Simulation summary

With PBEsol, we obtain for the (001) surface of V2TaNbO8 [Immm] (10.0 Å film) a workfunction of 4.76 eV.
Calculations on V<sub>Te</sub> (q = 0) (next to 2 Mg, 3 Pb and 1 Sn) in MgPb<sub>3</sub>Sn<sub>2</sub>Te<sub>6</sub> [P-1, No. 2] (36-atom supercell, elemental reference states) with r²SCAN yield a formation energy E<sub>f</sub> of 2.27 eV.